DFT results

At the r2SCAN meta-GGA level, ZrRhBi [#216] shows a relative total energy ΔE of the ZrBeSi-type polymorph of 381 meV per atom. According to revTPSS, half-Heusler yttrium platinum antimonide (type: ZrBeSi) has a relative total energy ΔE of the ZrBeSi-type polymorph of 120 meV per atom. According to r2SCAN meta-GGA, YRhTe [#216] has a relative total energy ΔE of the ZrBeSi-type polymorph of 149 meV per atom.